Calculated properties

formula, system, functional, remark, result
low-cristobalite SiO2(101) with 4.9 F per nm², "ligand transfer F* + GaCl3 → Cl* + GaFCl2, which hands Cl to a top Si atom (originally bonded to 3 O and 1 F), 1.63 nm² cell", ωB97M-V//r2SCAN+rVV10, not checked against measurements, adsorption energy of the unreacted molecule (negative = exothermic) -0.52 eV; ΔE (separated reactants → separated products) 0.87 eV; E(adsorbed products) − E(separated reactants) 0.23 eV; energy of the desorbed gaseous product relative to its adsorbed state 0.64 eV
Ge(100)-(2×1):H with one H per dimer atom, "etch step (*Ge)2(*GeH)Ge• + SF4(g) → (*Ge)2(*GeH)GeF + SF3(g) (the dangling bond taking F from SF4), 1.28 nm² cell", RPBE//r2SCAN+rVV10, not checked against measurements, adsorption energy of the pre-reaction complex (negative if exothermic) 0.06 eV; final-state energy relative to the separated reactants (products still adsorbed) -0.36 eV
"diamond(111) with H on all top C atoms, one apiece", "etch step (*C)3CH + O(g) → (*C)3C• + OH(g) (O• taking H), 0.88 nm² cell", r2SCAN+rVV10, "not checked against measurements; the gas has taken charge in one state, which semilocal DFT tends to put too low", adsorption energy of the unreacted molecule (negative = exothermic) -0.41 eV
"AlN(0001), with three F for every four top Al atoms", "ligand transfer F* + BCl3 → Cl* + BFCl2, which hands Cl to a top Al atom (originally bonded to 3 N and 3 F), 1.33 nm² cell", RPBE//r2SCAN+rVV10, not checked against measurements; the polar slab has an unscreened field, adsorption energy of the unreacted molecule (negative = exothermic) -0.71 eV; ΔE (separated reactants → separated products) -0.36 eV; E(adsorbed products) − E(separated reactants) -0.68 eV; energy of the desorbed gaseous product relative to its adsorbed state 0.32 eV
"hydroxylated m-HfO2(-111) (2.3 terminal OH nm⁻², 2.3 bridging OH nm⁻²)", "reaction O-H* + HfCl4 → O-HfCl3* + HCl (first ligand exchange), 1.31 nm² cell", ωB97M-V//r2SCAN+rVV10, not checked against measurements; other bonds change too, precursor-state adsorption energy before reaction (negative = bound) -3.18 eV
α-Al2O3(0001) slab with a fluorinated surface holding 15.3 F per nm², "ligand transfer F* + SnCl4 → Cl* + SnFCl3, which hands Cl to a top Al atom (originally bonded to 3 O and 3 F), 1.37 nm² cell", r2SCAN+rVV10, not checked against measurements, "adsorption energy of the unreacted molecule (negative = exothermic) -0.36 eV; reaction energy from the separated reactants to the separated products, in the surface's lowest form found 1.47 eV"
clean InAs(001)-β2(2×4), "reaction Si2H6(g) → SiH3* + SiH3* (dissociative adsorption) at the two atoms of one dimer (bare As and bare As), the dimer is a top one, 2.96 nm² cell", HSE06-D3(BJ)//r2SCAN+rVV10, not checked against measurements, precursor-state adsorption energy before reaction (negative = bound) -0.56 eV; product energy referenced to the separated reactants 0.02 eV
"fluorinated (111) surface of cubic bixbyite In2O3, 3.4 F atoms/nm²", "ligand transfer F* + AlCl(CH3)2 → CH3* + AlFCl(CH3), which hands CH3 to a top In atom (originally bonded to 3 O and 3 F), 1.78 nm² cell", RPBE//r2SCAN+rVV10, not checked against measurements; the reagent may bind far more strongly at the surface's O, adsorption energy of the unreacted molecule (negative = exothermic) -1.02 eV